Relaxed structures from a DFT study of interstitial H near the interface of h-BN on monolayer WSe2

They can include metastable forms and reference structures, such as a clean host or a free molecule. Learned potentials proposed many of the starting structures, and made any amorphous part.

A periodic cell (B84HN84Se32W16, charge +1), relaxed in r2SCAN+rVV10:
217
Lattice="13.1978 0 0 0 11.4296 0 0 0 16.7688" pbc="T T T"
Se 1.531 1.3 1.578
Se 4.831 1.3 1.581
Se 8.13 1.3 1.583
Se 11.428 1.3 1.579
Se 3.182 4.158 1.577
Se 6.483 4.158 1.58
Se 9.78 4.159 1.579
Se 13.081 4.157 1.576
Se 1.531 7.015 1.577
Se 4.831 7.016 1.581
Se 8.129 7.016 1.583
Se 11.429 7.016 1.579
Se 3.183 9.872 1.58
Se 6.482 9.874 1.586
Se 9.782 9.872 1.584
Se 13.08 9.872 1.578
W 3.182 0.348 3.244
W 6.481 0.349 3.248
W 9.781 0.348 3.246
W 13.08 0.348 3.243
W 1.533 3.205 3.241
W 4.832 3.206 3.244
W 8.132 3.207 3.245
W 11.431 3.206 3.242
W 3.181 6.063 3.243
W 6.481 6.062 3.246
W 9.781 6.063 3.245
W 13.08 6.062 3.242
W 1.533 8.92 3.243
W 4.832 8.92 3.247
W 8.133 8.92 3.249
W 11.432 8.92 3.245
Se 1.53 1.301 4.906
Se 4.828 1.302 4.91
Se 8.131 1.302 4.911
Se 11.431 1.301 4.908
Se 3.18 4.158 4.907
Se 6.482 4.157 4.909
Se 9.782 4.158 4.909
Se 13.082 4.157 4.906
Se 1.53 7.014 4.907
Se 4.829 7.014 4.909
Se 8.13 7.014 4.911
Se 11.431 7.014 4.908
Se 3.181 9.872 4.909
Se 6.48 9.873 4.913
Se 9.784 9.872 4.912
Se 13.081 9.874 4.908
B 4.429 1.799 8.345
B 11.029 1.799 8.343
N 12.443 2.071 8.345
B 2.072 2.614 8.35
N 3.487 2.886 8.343
N 10.086 2.887 8.348
B 6.315 3.433 8.342
B 12.914 3.432 8.338
N 1.131 3.703 8.337
N 7.73 3.704 8.344
B 3.957 4.248 8.339
B 10.558 4.248 8.342
N 5.372 4.521 8.349
N 11.97 4.52 8.348
B 1.601 5.064 8.334
B 8.201 5.064 8.341
N 3.015 5.337 8.343
N 9.614 5.338 8.35
N 0.658 6.152 8.343
B 1.129 7.513 8.34
N 2.544 7.786 8.348
N 0.187 8.601 8.346
B 3.013 9.146 8.347
B 0.657 9.962 8.343
B 11.5 10.779 8.344
N 12.913 11.052 8.347
B 2.542 0.166 8.358
B 9.143 0.168 8.374
N 3.957 0.437 8.355
N 10.556 0.438 8.355
B 0.188 0.983 8.354
B 6.787 0.985 8.373
N 1.601 1.254 8.378
N 8.2 1.255 8.398
N 5.844 2.072 8.355
B 8.673 2.616 8.357
B 5.842 5.88 8.361
B 12.442 5.88 8.355
N 7.257 6.153 8.356
B 3.486 6.697 8.356
B 10.088 6.697 8.362
N 4.901 6.97 8.39
N 11.5 6.969 8.384
B 7.73 7.512 8.361
N 9.143 7.786 8.367
B 5.37 8.328 8.372
B 11.972 8.328 8.357
N 6.786 8.602 8.386
B 9.616 9.146 8.361
N 4.43 9.418 8.361
N 11.029 9.418 8.354
B 7.257 9.963 8.371
N 2.071 10.235 8.352
N 8.67 10.235 8.389
B 4.898 10.779 8.357
N 6.315 11.052 8.385
N 2.54 0.172 11.604
N 9.146 0.17 11.606
B 10.572 0.448 11.596
B 3.942 0.453 11.596
N 0.185 0.988 11.61
N 6.78 0.989 11.605
B 1.596 1.263 11.608
B 8.201 1.265 11.61
N 4.424 1.805 11.598
N 11.028 1.805 11.604
B 5.83 2.087 11.594
B 12.444 2.079 11.609
N 2.068 2.621 11.61
N 8.668 2.615 11.611
B 3.477 2.895 11.604
B 10.086 2.892 11.61
N 6.31 3.436 11.598
N 12.91 3.438 11.615
B 1.125 3.71 11.613
B 7.724 3.705 11.604
N 3.953 4.252 11.605
N 10.553 4.252 11.615
B 5.363 4.521 11.6
B 11.969 4.525 11.615
N 1.597 5.069 11.614
N 8.197 5.063 11.604
B 3.008 5.338 11.607
B 9.612 5.337 11.611
N 5.839 5.882 11.598
N 12.439 5.886 11.616
B 7.251 6.139 11.596
B 0.656 6.157 11.614
N 3.482 6.699 11.604
N 10.081 6.702 11.615
B 4.889 6.959 11.596
B 11.501 6.973 11.613
N 1.13 7.518 11.614
N 7.725 7.511 11.608
B 2.541 7.788 11.611
B 9.147 7.782 11.613
N 5.368 8.329 11.608
N 11.973 8.334 11.607
B 6.763 8.543 11.649
B 0.191 8.607 11.611
N 3.017 9.151 11.614
N 9.618 9.15 11.608
B 4.418 9.421 11.612
B 11.045 9.423 11.598
N 0.66 9.968 11.611
B 2.07 10.242 11.61
B 8.734 10.25 11.647
N 4.895 10.787 11.607
N 11.502 10.784 11.6
B 6.27 11.104 11.647
B 12.919 11.058 11.607
N 7.256 9.966 11.896
H 7.257 9.967 12.937
B 2.538 0.166 14.884
B 9.142 0.17 14.922
N 3.954 0.437 14.905
N 10.553 0.437 14.905
B 0.184 0.982 14.877
B 6.784 0.988 14.922
N 1.598 1.254 14.852
N 8.197 1.254 14.883
B 4.425 1.799 14.904
B 11.027 1.799 14.898
N 5.841 2.071 14.902
N 12.44 2.071 14.885
B 2.069 2.614 14.877
B 8.67 2.617 14.891
N 3.484 2.886 14.886
N 10.083 2.886 14.89
B 6.312 3.433 14.898
B 12.911 3.431 14.888
N 1.128 3.703 14.886
N 7.727 3.703 14.895
B 3.954 4.248 14.889
B 10.555 4.247 14.891
N 5.369 4.52 14.884
N 11.967 4.52 14.882
B 1.598 5.063 14.89
B 8.199 5.064 14.903
N 3.012 5.337 14.883
N 9.611 5.337 14.892
B 5.839 5.88 14.889
B 12.44 5.879 14.876
N 0.655 6.151 14.885
N 7.254 6.153 14.905
B 3.482 6.696 14.883
B 10.086 6.695 14.893
N 4.898 6.97 14.869
N 11.497 6.969 14.859
B 1.126 7.512 14.891
B 7.729 7.508 14.94
N 2.541 7.785 14.89
N 9.141 7.786 14.921
B 5.364 8.327 14.927
B 11.969 8.327 14.888
N 0.184 8.601 14.888
B 3.008 9.145 14.906
B 9.616 9.143 14.94
N 4.426 9.418 14.926
N 11.025 9.417 14.911
B 0.654 9.962 14.893
N 2.068 10.234 14.889
B 4.891 10.779 14.941
B 11.498 10.779 14.91
N 12.909 11.051 14.889
N 6.783 8.602 14.956
B 7.253 9.963 15.02
N 8.665 10.235 14.952
N 6.312 11.051 14.953

A periodic cell (B84HN84Se32W16, charge +1), relaxed in r2SCAN+rVV10:
217
Lattice="13.1978 0 0 0 11.4296 0 0 0 16.7688" pbc="T T T"
Se 1.53 1.078 1.579
Se 4.831 1.081 1.582
Se 8.129 1.079 1.585
Se 11.428 1.081 1.581
Se 3.179 3.94 1.578
Se 6.481 3.937 1.581
Se 9.778 3.94 1.581
Se 13.078 3.937 1.578
Se 1.53 6.796 1.578
Se 4.831 6.794 1.581
Se 8.13 6.797 1.583
Se 11.428 6.794 1.581
Se 3.181 9.651 1.581
Se 6.479 9.655 1.588
Se 9.78 9.651 1.586
Se 13.076 9.654 1.58
W 3.181 0.127 3.245
W 6.479 0.13 3.249
W 9.781 0.127 3.248
W 13.078 0.128 3.244
W 1.531 2.985 3.242
W 4.83 2.987 3.244
W 8.13 2.986 3.247
W 11.429 2.986 3.245
W 3.179 5.843 3.243
W 6.481 5.842 3.246
W 9.78 5.843 3.246
W 13.08 5.841 3.243
W 1.53 8.701 3.244
W 4.83 8.699 3.247
W 8.13 8.701 3.25
W 11.43 8.699 3.247
Se 1.53 1.079 4.907
Se 4.828 1.083 4.911
Se 8.13 1.08 4.912
Se 11.431 1.082 4.91
Se 3.177 3.94 4.907
Se 6.479 3.937 4.91
Se 9.779 3.94 4.91
Se 13.08 3.937 4.908
Se 1.53 6.796 4.908
Se 4.828 6.792 4.909
Se 8.13 6.795 4.912
Se 11.431 6.792 4.91
Se 3.179 9.652 4.91
Se 6.477 9.655 4.914
Se 9.781 9.652 4.914
Se 13.079 9.655 4.91
B 0.188 1.04 8.349
B 4.429 1.856 8.349
B 11.03 1.856 8.347
N 12.443 2.128 8.342
B 6.316 3.49 8.341
B 12.915 3.489 8.338
N 1.132 3.76 8.341
N 7.731 3.761 8.347
B 3.958 4.305 8.338
B 10.559 4.305 8.341
N 5.372 4.578 8.345
N 11.971 4.577 8.346
B 1.602 5.121 8.335
B 8.202 5.121 8.341
N 3.016 5.394 8.335
N 9.615 5.394 8.342
N 0.659 6.209 8.349
B 1.13 7.569 8.344
N 2.545 7.843 8.344
B 3.014 9.203 8.345
B 0.658 10.019 8.342
N 2.072 10.292 8.35
B 11.501 10.836 8.345
N 12.914 11.108 8.34
B 2.543 0.223 8.359
B 9.144 0.225 8.376
N 3.958 0.494 8.361
N 10.556 0.494 8.362
B 6.788 1.042 8.368
N 1.602 1.312 8.377
N 8.201 1.312 8.397
N 5.845 2.128 8.352
B 2.073 2.671 8.354
B 8.674 2.673 8.362
N 3.488 2.943 8.351
N 10.087 2.943 8.355
B 5.843 5.938 8.36
B 12.443 5.937 8.357
N 7.258 6.21 8.361
B 3.487 6.754 8.35
B 10.088 6.753 8.357
N 4.901 7.027 8.387
N 11.5 7.026 8.382
B 7.731 7.569 8.364
N 9.144 7.843 8.363
B 5.371 8.386 8.375
B 11.973 8.385 8.361
N 0.188 8.658 8.354
N 6.787 8.659 8.392
B 9.617 9.202 8.361
N 4.431 9.475 8.363
N 11.029 9.475 8.358
B 7.258 10.02 8.369
N 8.671 10.292 8.387
B 4.899 10.836 8.357
N 6.316 11.109 8.378
N 2.541 0.231 11.604
N 9.148 0.229 11.607
B 3.944 0.512 11.596
B 10.573 0.507 11.597
N 0.187 1.047 11.61
N 6.782 1.048 11.606
B 1.598 1.322 11.608
B 8.202 1.324 11.611
N 4.426 1.864 11.598
N 11.029 1.863 11.605
B 5.832 2.145 11.594
B 12.445 2.137 11.61
N 2.07 2.68 11.61
N 8.669 2.674 11.611
B 3.479 2.954 11.604
B 10.087 2.951 11.61
N 6.311 3.495 11.598
N 12.912 3.496 11.615
B 1.127 3.769 11.613
B 7.725 3.763 11.604
N 3.955 4.311 11.605
N 10.554 4.31 11.615
B 5.365 4.58 11.599
B 11.97 4.584 11.616
N 1.599 5.128 11.614
N 8.198 5.122 11.603
B 3.01 5.397 11.607
B 9.613 5.396 11.611
N 5.841 5.94 11.597
N 12.441 5.945 11.616
B 0.657 6.216 11.614
B 7.252 6.198 11.595
N 3.484 6.758 11.603
N 10.083 6.761 11.615
B 4.891 7.017 11.595
B 11.503 7.032 11.613
N 1.131 7.577 11.614
N 7.727 7.57 11.607
B 2.542 7.846 11.61
B 9.149 7.84 11.613
N 5.37 8.388 11.606
N 11.974 8.393 11.607
B 6.764 8.602 11.647
B 0.192 8.665 11.611
N 3.018 9.21 11.613
N 9.619 9.209 11.608
B 4.42 9.479 11.612
B 11.046 9.482 11.598
N 0.661 10.027 11.612
B 2.071 10.3 11.61
B 8.736 10.309 11.647
N 4.897 10.845 11.607
N 11.503 10.843 11.601
B 12.92 11.117 11.607
B 6.271 11.162 11.648
N 7.257 10.024 11.896
H 7.259 10.023 12.937
B 2.539 0.219 14.884
B 9.143 0.224 14.923
N 3.955 0.49 14.901
N 10.553 0.49 14.901
B 0.185 1.036 14.883
B 6.785 1.041 14.929
N 1.599 1.307 14.855
N 8.198 1.308 14.886
B 4.426 1.852 14.902
B 11.028 1.852 14.895
N 5.842 2.124 14.907
N 12.44 2.124 14.889
B 2.07 2.667 14.874
B 8.672 2.67 14.889
N 3.486 2.939 14.88
N 10.084 2.939 14.884
B 6.313 3.487 14.9
B 12.912 3.484 14.89
N 1.129 3.756 14.884
N 7.728 3.757 14.892
B 3.955 4.301 14.89
B 10.556 4.3 14.893
N 5.37 4.574 14.886
N 11.969 4.573 14.885
B 1.599 5.116 14.89
B 8.2 5.117 14.902
N 3.014 5.39 14.891
N 9.613 5.39 14.9
B 5.84 5.933 14.887
B 12.441 5.933 14.876
N 0.656 6.205 14.88
N 7.255 6.206 14.898
B 3.483 6.75 14.888
B 10.087 6.748 14.898
N 4.899 7.023 14.87
N 11.498 7.022 14.861
B 1.127 7.565 14.888
B 7.73 7.561 14.934
N 2.542 7.839 14.893
N 9.142 7.839 14.925
B 5.365 8.38 14.921
B 11.97 8.381 14.885
N 0.185 8.654 14.881
N 6.785 8.655 14.946
B 3.01 9.199 14.907
B 9.617 9.196 14.942
N 4.428 9.471 14.922
N 11.026 9.471 14.908
B 0.655 10.015 14.895
N 2.069 10.288 14.892
B 4.893 10.832 14.942
B 11.499 10.832 14.91
N 12.911 11.104 14.898
B 7.255 10.015 15.021
N 8.667 10.288 14.955
N 6.313 11.104 14.963

A periodic cell (B84HN84Se32W16, charge +1), relaxed in r2SCAN+rVV10:
217
Lattice="13.1978 0 0 0 11.4296 0 0 0 16.7688" pbc="T T T"
Se 0.982 1.094 1.577
Se 4.284 1.101 1.582
Se 7.58 1.095 1.586
Se 10.881 1.101 1.579
Se 2.636 3.955 1.576
Se 5.938 3.954 1.582
Se 9.233 3.955 1.579
Se 12.536 3.953 1.576
Se 0.984 6.816 1.575
Se 4.282 6.81 1.578
Se 7.582 6.817 1.58
Se 10.88 6.81 1.577
Se 2.639 9.669 1.577
Se 5.935 9.671 1.581
Se 9.236 9.669 1.581
Se 12.533 9.67 1.575
W 2.634 0.144 3.243
W 5.931 0.144 3.248
W 9.235 0.144 3.246
W 12.531 0.144 3.241
W 0.987 3 3.241
W 4.285 3.005 3.244
W 7.586 3.002 3.247
W 10.885 3.005 3.243
W 2.633 5.86 3.241
W 5.934 5.86 3.244
W 9.232 5.86 3.243
W 12.534 5.859 3.24
W 0.986 8.719 3.24
W 4.286 8.715 3.243
W 7.585 8.72 3.245
W 10.886 8.715 3.242
Se 0.981 1.095 4.906
Se 4.281 1.102 4.909
Se 7.582 1.095 4.911
Se 10.884 1.101 4.907
Se 2.633 3.956 4.907
Se 5.936 3.955 4.909
Se 9.236 3.956 4.91
Se 12.537 3.954 4.905
Se 0.983 6.816 4.904
Se 4.28 6.809 4.907
Se 7.583 6.816 4.908
Se 10.882 6.809 4.906
Se 2.636 9.668 4.906
Se 5.933 9.669 4.911
Se 9.239 9.667 4.909
Se 12.534 9.669 4.907
B 0.347 1.034 8.339
B 11.189 1.849 8.348
N 12.602 2.122 8.336
B 2.232 2.667 8.342
N 3.647 2.938 8.347
N 10.246 2.938 8.348
B 13.073 3.484 8.34
N 1.289 3.755 8.338
B 4.118 4.301 8.345
B 10.718 4.301 8.343
B 1.761 5.116 8.341
B 8.361 5.117 8.35
N 3.176 5.388 8.336
N 9.775 5.389 8.341
B 3.647 6.749 8.338
B 10.248 6.749 8.341
B 1.29 7.564 8.34
B 7.89 7.564 8.347
N 2.704 7.837 8.335
N 9.303 7.837 8.341
B 5.532 8.381 8.347
B 12.132 8.381 8.34
N 0.348 8.653 8.335
N 6.947 8.654 8.35
B 3.174 9.198 8.345
B 9.775 9.197 8.348
N 11.188 9.47 8.343
B 0.818 10.014 8.339
B 11.66 10.83 8.345
N 13.074 11.103 8.336
B 2.702 0.217 8.367
B 9.305 0.216 8.382
N 4.118 0.489 8.385
N 10.717 0.488 8.376
B 6.947 1.034 8.369
N 1.762 1.306 8.361
N 8.361 1.306 8.4
B 4.587 1.85 8.362
N 6.004 2.122 8.376
B 8.833 2.668 8.361
B 6.474 3.486 8.361
N 7.889 3.755 8.36
N 5.532 4.573 8.373
N 12.13 4.572 8.361
B 6.004 5.933 8.365
B 12.603 5.932 8.36
N 0.819 6.203 8.363
N 7.418 6.204 8.37
N 5.062 7.022 8.361
N 11.661 7.021 8.359
N 4.589 9.47 8.351
B 7.419 10.013 8.36
N 2.232 10.287 8.364
N 8.831 10.287 8.381
B 5.059 10.83 8.363
N 6.475 11.104 8.377
N 2.708 0.22 11.612
N 9.31 0.218 11.604
B 4.11 0.489 11.612
B 10.737 0.492 11.594
N 0.351 1.036 11.608
B 1.762 1.31 11.608
B 8.426 1.319 11.644
N 4.587 1.855 11.607
N 11.194 1.853 11.597
B 12.611 2.127 11.604
B 5.962 2.172 11.647
N 2.232 2.671 11.603
N 8.838 2.668 11.604
B 10.264 2.946 11.594
B 3.634 2.951 11.595
N 6.472 3.487 11.605
N 13.075 3.486 11.608
B 1.288 3.761 11.606
B 7.893 3.763 11.609
N 4.116 4.303 11.598
N 10.72 4.303 11.603
B 5.522 4.585 11.594
B 12.135 4.577 11.608
N 1.76 5.119 11.609
N 8.36 5.113 11.61
B 3.169 5.394 11.604
B 9.778 5.39 11.608
N 6.002 5.934 11.599
N 12.602 5.936 11.613
B 0.817 6.208 11.612
B 7.415 6.203 11.604
N 10.244 6.75 11.614
N 3.645 6.75 11.605
B 5.055 7.019 11.6
B 11.661 7.023 11.614
N 1.289 7.568 11.612
N 7.888 7.562 11.603
B 2.7 7.836 11.606
B 9.304 7.835 11.61
N 5.531 8.38 11.597
N 12.131 8.384 11.614
B 6.943 8.637 11.595
B 0.348 8.655 11.612
N 3.174 9.197 11.603
N 9.773 9.2 11.613
B 4.581 9.457 11.595
B 11.193 9.471 11.61
N 0.822 10.016 11.612
N 7.417 10.009 11.607
B 2.232 10.286 11.609
B 8.839 10.28 11.611
N 5.06 10.827 11.607
N 11.665 10.832 11.604
B 6.454 11.042 11.648
B 13.08 11.105 11.608
N 6.948 1.034 11.895
H 6.955 1.036 12.936
B 2.7 0.212 14.881
B 9.307 0.21 14.911
N 4.118 0.485 14.898
N 10.716 0.484 14.879
B 0.346 1.029 14.889
N 1.762 1.302 14.873
N 8.359 1.302 14.933
B 4.583 1.845 14.935
B 11.189 1.845 14.898
N 12.601 2.118 14.892
B 2.23 2.662 14.895
B 8.835 2.668 14.933
N 3.647 2.934 14.91
N 10.245 2.934 14.907
B 6.474 3.485 14.935
B 13.072 3.479 14.885
N 1.289 3.75 14.887
N 7.888 3.752 14.922
B 4.117 4.297 14.903
B 10.718 4.297 14.895
N 5.532 4.568 14.885
N 12.13 4.568 14.866
B 1.76 5.112 14.884
B 8.361 5.115 14.901
N 3.175 5.384 14.892
N 9.774 5.384 14.897
B 6.004 5.93 14.877
B 12.603 5.928 14.865
N 0.819 6.199 14.86
N 7.418 6.2 14.871
B 3.647 6.745 14.889
B 10.248 6.745 14.891
N 5.062 7.018 14.873
N 11.661 7.017 14.868
B 1.289 7.559 14.883
B 7.89 7.56 14.897
N 2.704 7.833 14.89
N 9.303 7.833 14.898
B 5.532 8.376 14.904
B 12.132 8.376 14.887
N 0.348 8.649 14.888
N 6.947 8.65 14.911
B 3.172 9.193 14.893
B 9.776 9.192 14.901
N 4.589 9.466 14.908
N 11.188 9.465 14.893
B 0.818 10.009 14.887
B 7.42 10.006 14.937
N 2.232 10.283 14.871
N 8.831 10.283 14.9
B 5.055 10.824 14.935
B 11.66 10.825 14.891
N 13.073 11.099 14.89
B 6.947 1.03 15.02
N 6.004 2.118 14.963
N 6.475 11.101 14.963

A periodic cell (B84HN84Se32W16, charge +1), relaxed in r2SCAN+rVV10:
217
Lattice="13.1978 0 0 0 11.4296 0 0 0 16.7688" pbc="T T T"
Se 1.721 1.133 1.576
Se 5.018 1.133 1.58
Se 8.319 1.133 1.582
Se 11.616 1.133 1.577
Se 0.067 3.99 1.575
Se 3.368 3.994 1.576
Se 6.667 3.991 1.579
Se 9.966 3.994 1.577
Se 1.718 6.848 1.575
Se 5.021 6.849 1.58
Se 8.316 6.849 1.58
Se 11.618 6.849 1.577
Se 0.068 9.708 1.577
Se 3.368 9.705 1.579
Se 6.668 9.71 1.586
Se 9.966 9.705 1.582
W 0.07 0.183 3.241
W 3.369 0.18 3.243
W 6.669 0.184 3.247
W 9.969 0.181 3.245
W 1.719 3.039 3.24
W 5.017 3.039 3.243
W 8.319 3.04 3.244
W 11.617 3.039 3.241
W 0.071 5.895 3.24
W 3.369 5.898 3.241
W 6.669 5.895 3.244
W 9.969 5.898 3.243
W 1.718 8.753 3.242
W 5.018 8.754 3.246
W 8.318 8.753 3.247
W 11.618 8.754 3.243
Se 1.719 1.135 4.905
Se 5.016 1.135 4.909
Se 8.321 1.135 4.91
Se 11.618 1.134 4.907
Se 0.068 3.99 4.904
Se 3.366 3.994 4.905
Se 6.666 3.99 4.908
Se 9.968 3.994 4.907
Se 1.717 6.847 4.906
Se 5.018 6.847 4.908
Se 8.318 6.847 4.91
Se 11.62 6.847 4.906
Se 0.069 9.709 4.906
Se 3.365 9.705 4.908
Se 6.667 9.709 4.912
Se 9.968 9.705 4.91
B 0.129 1.028 8.349
B 4.37 1.844 8.345
B 10.971 1.844 8.343
N 12.384 2.116 8.343
N 3.429 2.931 8.35
B 6.257 3.478 8.343
B 12.856 3.476 8.338
N 1.073 3.748 8.347
B 3.899 4.292 8.336
B 10.499 4.292 8.339
N 5.313 4.565 8.341
N 11.912 4.565 8.339
B 1.542 5.108 8.334
B 8.143 5.109 8.341
N 2.957 5.382 8.335
N 9.556 5.382 8.342
B 12.383 5.925 8.349
N 0.599 6.197 8.338
B 1.071 7.557 8.34
N 2.486 7.831 8.347
B 2.955 9.191 8.346
B 0.599 10.007 8.339
N 2.013 10.28 8.343
B 11.442 10.824 8.343
N 12.855 11.096 8.339
B 2.483 0.211 8.352
B 9.085 0.213 8.368
N 3.899 0.482 8.351
N 10.497 0.482 8.35
B 6.728 1.03 8.369
N 1.542 1.299 8.375
N 8.141 1.3 8.395
N 5.786 2.116 8.355
B 2.014 2.659 8.355
B 8.614 2.661 8.363
N 10.027 2.931 8.353
N 7.672 3.749 8.354
B 5.784 5.925 8.355
N 7.198 6.198 8.352
B 3.427 6.742 8.352
B 10.029 6.741 8.358
N 4.842 7.014 8.387
N 11.441 7.014 8.38
B 7.671 7.556 8.362
N 9.085 7.831 8.366
B 5.311 8.373 8.378
B 11.913 8.373 8.362
N 0.129 8.645 8.351
N 6.728 8.646 8.393
B 9.558 9.19 8.361
N 4.372 9.463 8.37
N 10.97 9.463 8.363
B 7.199 10.007 8.368
N 8.612 10.28 8.38
B 4.84 10.824 8.357
N 6.256 11.096 8.379
N 2.48 0.214 11.602
N 9.086 0.212 11.604
B 3.883 0.495 11.594
B 10.512 0.49 11.594
N 0.126 1.03 11.608
N 6.721 1.031 11.604
B 1.537 1.305 11.606
B 8.141 1.307 11.608
N 4.364 1.847 11.596
N 10.968 1.846 11.602
B 5.771 2.129 11.592
B 12.384 2.12 11.607
N 2.008 2.663 11.608
N 8.608 2.657 11.609
B 3.418 2.937 11.602
B 10.026 2.934 11.608
N 6.25 3.478 11.597
N 12.851 3.48 11.613
B 7.664 3.747 11.602
B 1.066 3.752 11.611
N 3.893 4.294 11.604
N 10.493 4.294 11.613
B 5.304 4.563 11.598
B 11.909 4.567 11.614
N 1.537 5.111 11.612
N 8.137 5.105 11.602
B 2.948 5.38 11.606
B 9.552 5.379 11.61
N 5.78 5.924 11.597
N 12.38 5.928 11.614
B 0.597 6.199 11.612
B 7.191 6.181 11.594
N 3.423 6.741 11.603
N 10.022 6.744 11.614
B 4.83 7.001 11.594
B 11.442 7.015 11.611
N 1.07 7.56 11.612
N 7.666 7.553 11.606
B 2.481 7.83 11.609
B 9.088 7.824 11.611
N 5.309 8.371 11.606
N 11.913 8.376 11.605
B 0.131 8.649 11.609
B 6.703 8.585 11.646
N 2.957 9.193 11.612
N 9.558 9.192 11.606
B 4.359 9.463 11.61
B 10.985 9.465 11.596
N 0.6 10.01 11.609
B 2.01 10.284 11.608
B 8.675 10.292 11.646
N 4.836 10.828 11.605
N 11.442 10.826 11.598
B 6.21 11.145 11.645
B 12.859 11.1 11.604
N 7.196 10.008 11.894
H 7.197 10.007 12.935
B 2.48 0.208 14.887
B 9.084 0.213 14.926
N 3.896 0.479 14.907
N 10.495 0.48 14.907
B 0.127 1.025 14.878
B 6.726 1.031 14.925
N 1.54 1.296 14.852
N 8.139 1.297 14.883
B 4.367 1.842 14.902
B 10.969 1.842 14.895
N 5.784 2.114 14.901
N 12.382 2.113 14.883
B 2.012 2.657 14.869
B 8.613 2.66 14.883
N 3.427 2.928 14.878
N 10.025 2.929 14.882
B 6.255 3.476 14.895
B 12.854 3.474 14.885
N 1.071 3.745 14.875
N 7.67 3.746 14.883
B 3.897 4.29 14.889
B 10.498 4.29 14.892
N 5.311 4.563 14.889
N 11.91 4.562 14.886
B 1.54 5.106 14.888
B 8.141 5.106 14.901
N 2.955 5.379 14.887
N 9.554 5.379 14.896
B 5.782 5.923 14.892
B 12.382 5.922 14.879
N 0.597 6.194 14.886
N 7.197 6.195 14.906
B 3.425 6.739 14.883
B 10.028 6.737 14.894
N 4.84 7.013 14.868
N 11.439 7.011 14.859
B 1.068 7.554 14.888
B 7.671 7.551 14.936
N 2.483 7.828 14.887
N 9.083 7.828 14.92
B 5.306 8.37 14.918
B 11.912 8.37 14.88
N 0.126 8.643 14.879
N 6.726 8.645 14.946
B 2.951 9.188 14.902
B 9.559 9.186 14.938
N 4.369 9.46 14.913
N 10.968 9.46 14.899
B 0.596 10.004 14.893
N 2.011 10.277 14.893
B 4.834 10.822 14.94
B 11.44 10.821 14.907
N 12.852 11.094 14.893
B 7.196 10.005 15.022
N 8.609 10.277 14.959
N 6.255 11.094 14.959
